Computed values

[r²SCAN] Sc3HfN4 (C2/m, No. 12): V/N = 11.4 Å³/atom
[derived from AMSET without the carriers' screening of phonons (r2SCAN's bands fitted to HSE06's, with spin-orbit coupling), and from the phonons' Boltzmann equation (r2SCAN+rVV10)] PbSn3Se4 (P21/m, No. 11), temperature: 300: figure of merit zT at 900 K and optimal electron doping, with κl scaled from its 300 K value = 2.36
[r²SCAN] Mg6Ga2N (P4/mbm), no spin: calculated E_gap = 0.00 eV
[HSE06] Pb2TiGeO6 (Fm-3m, No. 225): calculated E_gap = 3.47 eV
[perturbation theory (r2SCAN)] SnSb2Te4 (P63mc, No. 186), temperature: 600, bands: hse06, carriers: holes, doping: 19: ε∞ used in AMSET = 36.3
[r²SCAN] MgAu2O4(110) slab (I41, No. 80): E_surf = 1.47 J/m^2
[r²SCAN] Na2CN2(20-1) slab (C2/m, No. 12): E_surf = 0.37 J/m^2
[PBEsol] LiMgAl6 (Fm-3m, No. 225): bulk modulus = 68 GPa